Simulation summary

monoclinic Ti2Sn3Se10 (space group C2/m); HSE06+D3(BJ) (remark: doubtful: it includes the strain energy of another functional's geometry); formation enthalpy -0.65 eV atom⁻¹
orthorhombic LaTe2S (space group Cmcm), 2D slab, 1L; PET-MAD-S 1.6 (machine-learned potential) (remark: doubtful: it includes the strain energy of another functional's geometry); formation enthalpy -1.49 eV atom⁻¹